rev-vdW-DF2 predicts that BiSbAsTe3SI (space group Pm, No. 6) has a density of 6.22 g/cm³ and a signed distance to the hull of all other phases (positive above) of 18 meV per atom. r2SCAN+rVV10 predicts that InOBr (space group I4/m) has a density of 5.69 g/cm³, a signed distance to the hull of all other phases (positive above) of 88 meV per atom and an E_coh per atom of 3.75 eV per atom. r2SCAN meta-GGA predicts that Sc2InC MAX phase has a density of 4.85 g/cm³, a signed distance to the hull of all other phases (positive above) of 4 meV per atom, an E_coh per atom of 5.20 eV per atom and a DOS(E_F) of 0.26 per eV per atom. r2SCAN+rVV10 predicts that La4Mg2N4S (space group P-3m1) has a density of 5.93 g/cm³, a signed distance to the hull of all other phases (positive above) of 68 meV per atom, an E_coh per atom of 5.37 eV per atom and a DOS(E_F) of 0.24 per eV per atom. DFT (PBEsol) predicts that Fe3Al4Si (space group P4/mmm, No. 123) has a density of 5.31 g/cm³, a signed distance to the hull of all other phases (positive above) of 36 meV per atom and a DOS(E_F) of 0.22 per eV per atom. r2SCAN+U gives monoclinic La2CoMnO6 a density of 6.84 g/cm³ and a signed distance to the hull of all other phases (positive above) of -37 meV per atom. r2SCAN meta-GGA gives TiNb2B (space group Cmcm, No. 63) a density of 7.04 g/cm³, an E_coh per atom of 6.32 eV per atom and a DOS(E_F) of 0.974 per eV per atom. In experiments on Ti3O5 (monoclinic, C2/m), the density is 4.24 g/cm³ (X-ray density). r2SCAN+U gives Ti3O5 (space group Cc) a density of 4.25 g/cm³ and a signed distance to the hull of all other phases (positive above) of -8 meV per atom. r2SCAN meta-GGA predicts that Be5PtTe6 (space group P4_2/mmc, No. 131) has a density of 5.98 g/cm³, a signed distance to the hull of all other phases (positive above) of 40 meV per atom and an E_coh per atom of 3.63 eV per atom. r2SCAN meta-GGA gives TlCdZn2O4 (space group I-42m, No. 121) a density of 7.31 g/cm³, a signed distance to the hull of all other phases (positive above) of 129 meV per atom, an E_coh per atom of 3.35 eV per atom and a DOS(E_F) of 0.41 per eV per atom. r2SCAN meta-GGA gives MoZn2 (space group P6_3/mmc, No. 194) a density of 9.16 g/cm³, a signed distance to the hull of all other phases (positive above) of 37 meV per atom, an E_coh per atom of 2.88 eV per atom and a DOS(E_F) of 0.44 per eV per atom. r2SCAN meta-GGA gives NaDyF4 (space group Pnma, No. 62) a density of 6.01 g/cm³ and a signed distance to the hull of all other phases (positive above) of 6 meV per atom. r2SCAN meta-GGA predicts that LiMg5Sn5VN12 (space group Pc, No. 7) has a density of 4.84 g/cm³, a signed distance to the hull of all other phases (positive above) of 17 meV per atom and an E_coh per atom of 4.25 eV per atom. r2SCAN meta-GGA predicts that PaTa2B3O12 (space group P-1) has a density of 7.91 g/cm³, a signed distance to the hull of all other phases (positive above) of 44 meV per atom and an E_coh per atom of 7.18 eV per atom. r2SCAN meta-GGA gives ordered Hf0.5Ti0.5C (space group R-3m, No. 166) a density of 9.16 g/cm³, a signed distance to the hull of all other phases (positive above) of 48 meV per atom, an E_coh per atom of 7.57 eV per atom and a DOS(E_F) of 0.12 per eV per atom. r2SCAN meta-GGA predicts that Na3Li29Cu10Al22 (space group I-43m) has a density of 2.60 g/cm³, a signed distance to the hull of all other phases (positive above) of 69 meV per atom, an E_coh per atom of 2.75 eV per atom and a DOS(E_F) of 0.30 per eV per atom.